## Al4 Ba3 O9 [P-1, no. 2], V_O^{0} defect, Wyckoff position 2i (0.04, 0.79, 0.37), O-rich limit
r2SCAN results
formation energy: 6.37 eV

## Ni1 Pd3 Si4 [P2_1/m, no. 11], V_Ni^{0} defect, Ni-rich regime
r2SCAN results
formation energy: 1.91 eV

## Hf3 Si2 [P4/mbm, no. 127], V_Hf^{0} defect, 2a position, fractional coordinates 0, 0, 0, hafnium-rich environment
r2SCAN results
formation energy: 3.49 eV

## Pd4Si [Cmmm], neutral Pd vacancy, site 4i at 0 0.36 0, Pd-rich
r2SCAN results
formation energy: 1.47 eV

## ZrTi2N4 [Cmcm], neutral Ti vacancy, Ti-rich
r2SCAN results
formation energy: 8.56 eV

## Al2GeS [I-42d], neutral S vacancy, S-rich
r2SCAN results
formation energy: 4.31 eV

## Ba2 C2 F3 O6 Y1 [Pbcn, no. 60], V_F^{0} defect, 4c site (0, 0.1, 0.25), under F-rich conditions
r2SCAN results
formation energy: 6.68 eV

## ZnMoTeO6 [P21212], neutral Mo vacancy, Mo-rich
r2SCAN+rVV10 results
formation energy: 10.61 eV

## Pd5ZnSe [P4/mmm], neutral Pd vacancy, site 4i at 0 0.5 0.27, Pd-rich
r2SCAN results
formation energy: 0.85 eV

## ordered BaZr0.75Ti0.25O3 [I4mm, no. 107], V_Zr^{0} defect, Wyckoff position 4b (0, 0.5, 0.25), in the Zr-rich limit
r2SCAN results
formation energy: 15.10 eV

## Cu7Ag [Fm-3m], neutral Ag vacancy, Ag-rich
r2SCAN results
formation energy: 0.70 eV

## diopside (CaMgSi2O6) [C2/c], neutral Ca vacancy, Ca-rich
r2SCAN results
formation energy: 10.88 eV

## magnesium selenite [Pnma, no. 62], V_Mg^{0} defect, Mg-rich regime
r2SCAN results
formation energy: 8.51 eV

## Pd3 S4 Y1 [Pm-3n, no. 223], V_S^{0} defect, S-rich regime
r2SCAN results
formation energy: 2.20 eV

## copper tungstate [P-1, no. 2], V_O^{0} defect, Wyckoff position 2i (0.16, 0.77, 0.8), O-rich limit
r2SCAN results
formation energy: 3.33 eV

## N1 Ni2 Zr4 [Fd-3m, no. 227], V_Ni^{0} defect, Ni-rich regime
r2SCAN results
formation energy: 1.90 eV